Computed values

compound & system & method & remark & result \\
\hline
amorphous In-Zn-O with In:Zn = 1:5 & In atom (bonded to 5 O; 3.65 Å from the defect) at an O vacancy holding two H (charge +2; as one H on metal and a hydroxyl; the missing O was bonded to 2 In and 2 Zn; nearest metals Zn at 1.8 Å, In at 2.4 Å, In at 2.4 Å, Zn at 2.8 Å and Zn at 3.6 Å) & r2SCAN meta-GGA & not checked against measurements; a learned potential made the glass; without the cell's charged background, about 0.2 eV higher per unit of positive charge; with the core hole its sign may differ & In 1s XPS binding energy shift (initial-state approximation) referenced to the mean of all In sites in the defect-free film 0.23 eV; initial-state contribution to the In 1s binding energy shift, referenced to the same atom with no defect present -0.03 eV \\
a-In–Ga–Zn–O with cation ratio In:Ga:Zn = 3:1:2 & In atom (bonded to 6 O; 2.64 Å from the defect) at interstitial H (charge +1; as a hydroxyl; nearest metals In at 2.5 Å, Ga at 2.5 Å, In at 2.6 Å, In at 2.7 Å and Zn at 2.8 Å) & r2SCAN meta-GGA & not checked against measurements; a learned potential made the glass; without the cell's charged background, about 0.2 eV higher per unit of positive charge; with the core hole its sign may differ & In 1s XPS binding energy shift (initial-state approximation) referenced to the mean of all In sites in the defect-free film 0.04 eV; initial-state contribution to the In 1s binding energy shift, referenced to the same atom with no defect present 0.03 eV \\
a-In–Ga–Zn–O with cation ratio In:Ga:Zn = 1:4:1 & In atom (bonded to 5 O; 2.91 Å from the defect) at interstitial H (charge -1; as a hydroxyl; nearest metals Ga at 2.5 Å, Ga at 2.5 Å, Ga at 2.7 Å, Ga at 2.9 Å and Zn at 2.9 Å) & r2SCAN meta-GGA & not checked against measurements; a learned potential made the glass; metals trap two of the electrons, and in HSE06 such forms are almost never as stable as charge +1; includes a lasting rearrangement of the glass; without the cell's charged background, about 0.2 eV higher per unit of positive charge; with the core hole its sign may differ & In 1s XPS binding energy shift (initial-state approximation) referenced to the mean of all In sites in the defect-free film -0.19 eV; initial-state contribution to the In 1s binding energy shift, referenced to the same atom with no defect present -0.24 eV \\
a-In–Ga–Zn–O with cation ratio In:Ga:Zn = 1:1:4 & In atom (bonded to 4 O; 3.63 Å from the defect) at an O vacancy (charge +2; the missing O was bonded to 1 In, 1 Ga and 2 Zn; nearest metals Zn at 2.6 Å, In at 2.6 Å, Ga at 2.7 Å, Zn at 2.8 Å and Ga at 3.2 Å) & r2SCAN meta-GGA & not checked against measurements; a learned potential made the glass; without the cell's charged background, about 0.2 eV higher per unit of positive charge; with the core hole its sign may differ & In 1s XPS binding energy shift (initial-state approximation) referenced to the mean of all In sites in the defect-free film 0.52 eV; initial-state contribution to the In 1s binding energy shift, referenced to the same atom with no defect present -0.01 eV \\
a-In–Ga–Zn–O with cation ratio In:Ga:Zn = 3:2:1 & In atom (bonded to 5 O; 3.81 Å from the defect) at interstitial H (charge -1; as H on metal; nearest metals Zn at 1.7 Å, In at 1.8 Å, In at 2.6 Å, In at 3.3 Å and Ga at 3.7 Å) & r2SCAN meta-GGA & not checked against measurements; a learned potential made the glass; usually not the lowest form at this charge; without the cell's charged background, about 0.2 eV higher per unit of positive charge; with the core hole its sign may differ & In 1s XPS binding energy shift (initial-state approximation) referenced to the mean of all In sites in the defect-free film -0.41 eV; initial-state contribution to the In 1s binding energy shift, referenced to the same atom with no defect present 0.08 eV \\
a-In–Ga–Zn–O with cation ratio In:Ga:Zn = 2:3:1 & In atom (bonded to 5 O; 2.62 Å from the defect) at interstitial H (charge -1; as a hydroxyl; nearest metals In at 2.6 Å, Ga at 2.8 Å, In at 2.9 Å, Ga at 3.0 Å and In at 3.1 Å) & r2SCAN meta-GGA & not checked against measurements; a learned potential made the glass; metals trap two of the electrons, and in HSE06 such forms are almost never as stable as charge +1; includes a lasting rearrangement of the glass; without the cell's charged background, about 0.2 eV higher per unit of positive charge; with the core hole its sign may differ & In 1s XPS binding energy shift (initial-state approximation) referenced to the mean of all In sites in the defect-free film 0.47 eV; initial-state contribution to the In 1s binding energy shift, referenced to the same atom with no defect present 0.24 eV \\
amorphous In-Zn-O with In:Zn = 5:1 & In atom (bonded to 6 O; 2.83 Å from the defect) at two interstitial H from a split H2 (charge 0; as one H on metal and a hydroxyl; the metals nearest to either H are In at 1.8 Å, Zn at 2.3 Å, In at 2.6 Å, In at 2.8 Å and In at 3.2 Å) & r2SCAN meta-GGA & not checked against measurements; a learned potential made the glass; with the core hole its sign may differ & In 1s XPS binding energy shift (initial-state approximation) referenced to the mean of all In sites in the defect-free film 0.00 eV; initial-state contribution to the In 1s binding energy shift, referenced to the same atom with no defect present 0.18 eV \\
amorphous In-Ga-O with In:Ga = 2:1 & In atom (bonded to 6 O; to 5 O without the defect; 2.82 Å from the defect) at an O vacancy (charge 0; the missing O was bonded to 2 In and 2 Ga; nearest metals Ga at 1.6 Å, Ga at 1.7 Å, In at 2.6 Å, In at 2.8 Å and Ga at 3.4 Å) & r2SCAN meta-GGA & not checked against measurements; a learned potential made the glass; includes a lasting rearrangement of the glass; with the core hole its sign may differ & In 1s XPS binding energy shift (initial-state approximation) referenced to the mean of all In sites in the defect-free film 0.61 eV; initial-state contribution to the In 1s binding energy shift, referenced to the same atom with no defect present 0.10 eV \\
amorphous In-Zn-O with In:Zn = 1:3 & In atom (bonded to 5 O; 3.89 Å from the defect) at an O vacancy (charge 0; the missing O was bonded to 4 Zn; nearest metals Zn at 1.2 Å, Zn at 1.5 Å, Zn at 2.6 Å, Zn at 3.0 Å and Zn at 3.0 Å) & r2SCAN meta-GGA & not checked against measurements; a learned potential made the glass; it may ionize in a larger cell; includes a lasting rearrangement of the glass; with the core hole its sign may differ & In 1s XPS binding energy shift (initial-state approximation) referenced to the mean of all In sites in the defect-free film -0.04 eV; initial-state contribution to the In 1s binding energy shift, referenced to the same atom with no defect present -0.01 eV \\
amorphous In-Ga-Zn oxide (In:Ga:Zn = 2:1:3) & In atom (bonded to 6 O; 3.98 Å from the defect) at an O vacancy holding one H (charge -1; as H on metal; the missing O was bonded to 2 In and 1 Ga; nearest metals In at 1.9 Å, Ga at 1.9 Å, In at 2.4 Å, Zn at 2.6 Å and Zn at 3.3 Å) & r2SCAN meta-GGA & not checked against measurements; a learned potential made the glass; it may ionize in a larger cell; metals trap two of the electrons, and in HSE06 such forms are almost never as stable as charge +1; without the cell's charged background, about 0.2 eV higher per unit of positive charge; with the core hole its sign may differ & In 1s XPS binding energy shift (initial-state approximation) referenced to the mean of all In sites in the defect-free film 0.14 eV; initial-state contribution to the In 1s binding energy shift, referenced to the same atom with no defect present 0.01 eV \\
reduced-density amorphous InGaZnO4 (ρ = 5.24 g cm⁻³) & In atom (neighbours O at 2.09, 2.10, 2.11, 2.24 and 2.42 Å; nearest metal Ga at 3.05 Å; 3.4 Å from the defect) at interstitial H (charge +1; as a hydroxyl; nearest metals Zn at 2.4 Å, Zn at 2.4 Å, Zn at 2.7 Å, In at 2.8 Å and Ga at 2.9 Å) & r2SCAN meta-GGA & not checked against measurements; a learned potential made the glass; includes a lasting rearrangement of the glass; without the cell's charged background, about 0.2 eV higher per unit of positive charge; with the core hole its sign may differ & In 1s XPS binding energy shift (initial-state approximation) referenced to the mean of all In sites in the defect-free film 0.39 eV; initial-state contribution to the In 1s binding energy shift, referenced to the same atom with no defect present 0.53 eV \\
amorphous In-Ga-O with In:Ga = 1:2 & In atom (bonded to 5 O; to 6 O without the defect; 3.95 Å from the defect) at interstitial H (charge +1; as a hydroxyl; nearest metals Ga at 2.2 Å, Ga at 2.4 Å, Ga at 2.7 Å, Ga at 2.7 Å and Ga at 2.8 Å) & r2SCAN meta-GGA & not checked against measurements; a learned potential made the glass; includes a lasting rearrangement of the glass; without the cell's charged background, about 0.2 eV higher per unit of positive charge; with the core hole its sign may differ & In 1s XPS binding energy shift (initial-state approximation) referenced to the mean of all In sites in the defect-free film -0.07 eV; initial-state contribution to the In 1s binding energy shift, referenced to the same atom with no defect present 0.16 eV \\
a-In–Ga–Zn–O with cation ratio In:Ga:Zn = 10:1:1 & In atom (bonded to 6 O; 3.65 Å from the defect) at interstitial H (charge -1; as a hydroxyl; nearest metals In at 2.7 Å, In at 2.8 Å, Zn at 2.9 Å, In at 3.2 Å and In at 3.3 Å) & r2SCAN meta-GGA & not checked against measurements; a learned potential made the glass; it may ionize in a larger cell; metals trap two of the electrons, and in HSE06 such forms are almost never as stable as charge +1; without the cell's charged background, about 0.2 eV higher per unit of positive charge; with the core hole its sign may differ & In 1s XPS binding energy shift (initial-state approximation) referenced to the mean of all In sites in the defect-free film 0.02 eV; initial-state contribution to the In 1s binding energy shift, referenced to the same atom with no defect present 0.14 eV \\
amorphous In-Zn-O with In:Zn = 1:2 & In atom (bonded to 4 O; 3.68 Å from the defect) at an O vacancy holding one H (charge +1; as H on metal; the missing O was bonded to 1 In and 3 Zn; nearest metals Zn at 1.7 Å, In at 1.9 Å, Zn at 2.2 Å, Zn at 2.7 Å and In at 3.3 Å) & r2SCAN meta-GGA & not checked against measurements; a learned potential made the glass; without the cell's charged background, about 0.2 eV higher per unit of positive charge; with the core hole its sign may differ & In 1s XPS binding energy shift (initial-state approximation) referenced to the mean of all In sites in the defect-free film 0.23 eV; initial-state contribution to the In 1s binding energy shift, referenced to the same atom with no defect present 0.08 eV \\
a-In–Ga–Zn–O with cation ratio In:Ga:Zn = 3:1:1 & In atom (bonded to 5 O; 3.51 Å from the defect) at an O vacancy with one H 3.9 Å away (charge +1; as H on metal; the missing O was bonded to 1 In and 3 Zn; the metals nearest to the vacant site are Zn at 2.0 Å, Zn at 2.1 Å, Zn at 2.4 Å, In at 2.5 Å and In at 3.0 Å) & r2SCAN meta-GGA & not checked against measurements; a learned potential made the glass; without the cell's charged background, about 0.2 eV higher per unit of positive charge; with the core hole its sign may differ & In 1s XPS binding energy shift (initial-state approximation) referenced to the mean of all In sites in the defect-free film 0.08 eV; initial-state contribution to the In 1s binding energy shift, referenced to the same atom with no defect present -0.16 eV \\
amorphous In-Zn-O with In:Zn = 1:1 & In atom (with a share of the trapped electrons; neighbours O at 2.18, 2.21, 2.24 and 2.34 Å; nearest metal Zn at 2.72 Å; 3.32 Å from the defect) at interstitial H (charge -1; as a hydroxyl; nearest metals Zn at 2.5 Å, Zn at 2.6 Å, Zn at 2.7 Å, In at 2.9 Å and Zn at 3.2 Å) & r2SCAN meta-GGA & not checked against measurements; a learned potential made the glass; it may ionize in a larger cell; metals trap two of the electrons, and in HSE06 such forms are almost never as stable as charge +1; without the cell's charged background, about 0.2 eV higher per unit of positive charge; with the core hole its sign may differ & In 1s XPS binding energy shift (initial-state approximation) referenced to the mean of all In sites in the defect-free film 0.17 eV; initial-state contribution to the In 1s binding energy shift, referenced to the same atom with no defect present 0.34 eV \\
a-In–Ga–Zn–O with cation ratio In:Ga:Zn = 2:1:1 & In atom (bonded to 5 O; 3.00 Å from the defect) at an O vacancy holding one H (charge -1; as H on metal; the missing O was bonded to 1 In and 2 Ga; nearest metals Ga at 1.9 Å, Ga at 2.0 Å, In at 2.3 Å, In at 3.0 Å and Zn at 3.5 Å) & r2SCAN meta-GGA & not checked against measurements; a learned potential made the glass; it may ionize in a larger cell; metals trap two of the electrons, and in HSE06 such forms are almost never as stable as charge +1; without the cell's charged background, about 0.2 eV higher per unit of positive charge; with the core hole its sign may differ & In 1s XPS binding energy shift (initial-state approximation) referenced to the mean of all In sites in the defect-free film 0.30 eV; initial-state contribution to the In 1s binding energy shift, referenced to the same atom with no defect present -0.09 eV \\
amorphous In-Ga-O with In:Ga = 3:1 & In atom (with a share of the trapped electrons; neighbours O at 2.15, 2.19, 2.23, 2.25 and 2.51 Å; nearest metal Ga at 2.87 Å; 5.15 Å from the defect) at interstitial H (charge -1; as a hydroxyl; nearest metals In at 2.4 Å, In at 2.6 Å, In at 2.8 Å, In at 2.8 Å and In at 3.5 Å) & r2SCAN meta-GGA & not checked against measurements; a learned potential made the glass; it may ionize in a larger cell; metals trap two of the electrons, and in HSE06 such forms are almost never as stable as charge +1; includes a lasting rearrangement of the glass; without the cell's charged background, about 0.2 eV higher per unit of positive charge; with the core hole its sign may differ & In 1s XPS binding energy shift (initial-state approximation) referenced to the mean of all In sites in the defect-free film 0.05 eV; initial-state contribution to the In 1s binding energy shift, referenced to the same atom with no defect present -0.10 eV \\
amorphous In-Zn-O with In:Zn = 2:1 & In atom (neighbours O at 2.04, 2.05, 2.10, 2.13 and 2.22 Å; nearest metal In at 3.12 Å), defect-free, melt-quenched sample 8 & r2SCAN meta-GGA & not checked against measurements; a learned potential made the glass & In 1s XPS binding energy shift (initial-state approximation) referenced to the mean of all In sites in the defect-free film 0.30 eV \\
amorphous In2O3 & In atom (bonded to 6 O; 2.40 Å from the defect) at interstitial H (charge +1; as a hydroxyl; nearest metals In at 2.4 Å, In at 2.4 Å, In at 2.5 Å, In at 2.7 Å and In at 3.5 Å) & r2SCAN meta-GGA & not checked against measurements; a learned potential made the glass; the structure isn't a minimum in HSE06; without the cell's charged background, about 0.2 eV higher per unit of positive charge; with the core hole its sign may differ & In 1s XPS binding energy shift (initial-state approximation) referenced to the mean of all In sites in the defect-free film 0.25 eV; initial-state contribution to the In 1s binding energy shift, referenced to the same atom with no defect present 0.24 eV \\
a-In–Ga–Zn–O with cation ratio In:Ga:Zn = 5:1:6 & In atom (bonded to 5 O; 2.24 Å from the defect) at an O vacancy (charge +2; the missing O was bonded to 1 In and 2 Zn; nearest metals In at 2.2 Å, Zn at 2.7 Å, Zn at 2.8 Å, Zn at 2.8 Å and Zn at 3.0 Å) & r2SCAN meta-GGA & not checked against measurements; a learned potential made the glass; includes a lasting rearrangement of the glass; without the cell's charged background, about 0.2 eV higher per unit of positive charge; with the core hole its sign may differ & In 1s XPS binding energy shift (initial-state approximation) referenced to the mean of all In sites in the defect-free film 0.01 eV; initial-state contribution to the In 1s binding energy shift, referenced to the same atom with no defect present 0.12 eV \\
a-In–Ga–Zn–O with cation ratio In:Ga:Zn = 1:1:2 & In atom (bonded to 5 O; 3.74 Å from the defect) at an O vacancy (charge +2; the missing O was bonded to 2 In and 2 Zn; nearest metals Zn at 2.3 Å, In at 2.3 Å, In at 2.4 Å, Zn at 2.9 Å and Zn at 3.2 Å) & r2SCAN meta-GGA & not checked against measurements; a learned potential made the glass; includes a lasting rearrangement of the glass; without the cell's charged background, about 0.2 eV higher per unit of positive charge; with the core hole its sign may differ & In 1s XPS binding energy shift (initial-state approximation) referenced to the mean of all In sites in the defect-free film -0.11 eV; initial-state contribution to the In 1s binding energy shift, referenced to the same atom with no defect present -0.01 eV \\
amorphous In-Ga-O with In:Ga = 1:1 & In atom (with a share of the trapped electrons; neighbours O at 2.14, 2.23 and 2.24 Å; nearest metal In at 2.93 Å; 2.0 Å from the defect) at an O vacancy with one H 3.7 Å away (charge -1; as H on metal; the missing O was bonded to 1 In and 2 Ga; the metals nearest to the vacant site are In at 1.5 Å, In at 2.0 Å, In at 2.4 Å, In at 3.3 Å and Ga at 3.3 Å) & r2SCAN meta-GGA & not checked against measurements; a learned potential made the glass; it may ionize in a larger cell; metals trap two of the electrons, and in HSE06 such forms are almost never as stable as charge +1; without the cell's charged background, about 0.2 eV higher per unit of positive charge; with the core hole its sign may differ & In 1s XPS binding energy shift (initial-state approximation) referenced to the mean of all In sites in the defect-free film 0.08 eV; initial-state contribution to the In 1s binding energy shift, referenced to the same atom with no defect present -0.37 eV \\
a-In–Ga–Zn–O with cation ratio In:Ga:Zn = 4:1:1 & In atom (bonded to 6 O; 3.95 Å from the defect) at an O vacancy with one H 2.5 Å away (charge -1; as H on metal; the missing O was bonded to 4 In; the metals nearest to the vacant site are In at 1.9 Å, In at 2.0 Å, In at 2.0 Å, In at 2.4 Å and In at 3.7 Å) & r2SCAN meta-GGA & not checked against measurements; a learned potential made the glass; the structure isn't a minimum in HSE06; it may ionize in a larger cell; metals trap two of the electrons, and in HSE06 such forms are almost never as stable as charge +1; includes a lasting rearrangement of the glass; without the cell's charged background, about 0.2 eV higher per unit of positive charge; with the core hole its sign may differ & In 1s XPS binding energy shift (initial-state approximation) referenced to the mean of all In sites in the defect-free film -0.35 eV; initial-state contribution to the In 1s binding energy shift, referenced to the same atom with no defect present 0.22 eV \\